Compound	Space group	System	Method	Largest displacement magnitude among host-lattice atoms [angstrom]
rhombohedral CdK₄Br₆	R3̄c	neutral bromine vacancy defect, 44-atom supercell	r²SCAN	0.318